Computed values

MnTe (Cmc21), +1.6% uniaxial strain along [100] by HSE06 => net magnetic moment μ 0.00 μ_B/atom
WRu<sub>4</sub>Al<sub>3</sub> (I4/mmm) by PBEsol+SOC => density of states within about 0.2 eV of the Fermi energy 0.350 states/eV per atom
YZr<sub>2</sub> (R-3m) by HSE06 => calculated energy band gap 0.00 eV
MgAlSiN3 (P21) by r²SCAN => mean atomic volume 10.5 Å^3/atom
Ga4AlP5 (I-4) by optB86b-vdW (remark: doubtful: it includes the strain energy of another functional's geometry) => formation energy -0.46 eV/atom
CoNi<sub>3</sub>Cu<sub>2</sub>Sn<sub>2</sub> (Fmmm), pressurized to 1.5 GPa by WC => density of states within about 0.2 eV of the Fermi energy 0.450 states/eV per atom
CaGe (Cmcm), under biaxial strain of +3% in the (001) plane by GGA-PBEsol => lowest optical phonon frequency at Γ (imaginary shown as negative) 79.05 1/cm
SrAl<sub>2</sub>P<sub>2</sub> (P6<sub>3</sub>/mmc) by r²SCAN => a-axis lattice constant 3.900 angstrom, cell length c 17.29 angstrom, density ρ 2.969 g/cm^3, mean nearest-neighbour distance 2.570 angstrom
NbWTiO<sub>9</sub> (P3m1), in the NbWIrO<sub>9</sub> lattice by optB86b-vdW => density of states within about 0.4 eV of the Fermi energy 0.653 states/eV per atom, largest local magnetic moment (spin contribution) 0.000 μ_B
InB<sub>3</sub>P<sub>2</sub>As<sub>2</sub> (P3m1) by HSE06 => calculated energy band gap 0.00 eV
Ga<sub>2</sub>Al<sub>2</sub>In<sub>3</sub>P<sub>7</sub> (Imm2) by GGA-PBEsol => ⟨ε<sub>∞</sub>⟩ 10.14, mean long-wavelength refractive index 3.184
Ba<sub>2</sub>Bi<sub>2</sub>O<sub>2</sub>S<sub>3</sub> (C2/m) by GGA-PBEsol => lowest optical phonon frequency at Γ (imaginary shown as negative) 49.20 1/cm, ⟨ε<sub>∞</sub>⟩ 7.906, mean long-wavelength refractive index 2.812
Ni3PtAl4 (Pmmm) by N12 => mean atomic volume 12.3 Å^3/atom
MgMoN2 (P63/mmc), -4.5% biaxial strain in the (10-10) plane, other dimensions held by rSCAN => calculated E<sub>g</sub>^dir 1.482 eV
Hf<sub>3</sub>Zr<sub>2</sub>S<sub>6</sub>Se<sub>4</sub> (P3m1), pressurized to 2 GPa by HISS => calculated E<sub>g</sub>^dir 1.797 eV
ZrAl3-type Pd<sub>3</sub>In by MACE-MPA-0 (machine-learned potential) => lowest optical phonon frequency at Γ (imaginary shown as negative) 85.73 1/cm
In<sub>2</sub>Ga<sub>2</sub>AsP<sub>3</sub> (P3m1) by HSE06 => formation energy -0.36 eV/atom
Ba2Sb2O2Te3 (C2/m) by r²SCAN => mean nearest-neighbor distance d<sub>NN</sub>(Sb) 1.971 angstrom
Cu<sub>2</sub>GeS<sub>3</sub> (copper germanium sulfide) (Imm2), -1.5% uniaxial deformation along [010] by r²SCAN => density of states within about 0.2 eV of the Fermi energy 0.067 states/eV per atom, ΔE vs. the undeformed cell 1.468 meV atom⁻¹, tension-positive uniaxial stress -1.701 GPa
Hg<sub>6</sub>S<sub>3</sub>SeTe<sub>2</sub> (C2/m), in the Pb<sub>6</sub>S<sub>3</sub>SeTe<sub>2</sub> lattice by GGA-PBEsol (remark: doubtful: a control may not isolate what it is meant to, or may not be quite as described) => density of states within about 0.4 eV of the Fermi energy 0.364 states/eV per atom
W<sub>3</sub>B<sub>2</sub> (P4/mbm) by LDA => mean atomic volume 11.2 Å^3/atom
Ag2PbZrS2Se2 (C2) by HSE06 (remark: doubtful: it relaxed to a cell whose proportions differ from the given one's by over 8%) => average electron effective mass 0.60 mₑ
SrVF<sub>6</sub> (R-3m) by r2SCAN-L => calculated energy band gap 0.49 eV
MgNa<sub>2</sub>SnTe<sub>4</sub> (I-4) by rev-vdW-DF2 => calculated E<sub>g</sub>^dir 1.252 eV